compound & symmetry & system & functional & remark & defect formation energy [eV] \\
\hline
Ti$_2$Ir$_2$CoCuAl$_2$ & P-4m2 & $\mathrm{V_{Ir}}^{0}$ (site 2 of 2), 32-site supercell, all Δμ = 0 relative to the elemental phases & r²SCAN & - & 3.14 \\
CuAsO$_2$ & - & $\mathrm{V_{O}}^{0}$ in a sheet, 32-site supercell, all Δμ = 0 relative to the elemental phases & HSE06 & doubtful: it includes the strain energy of another functional's geometry & 3.44 \\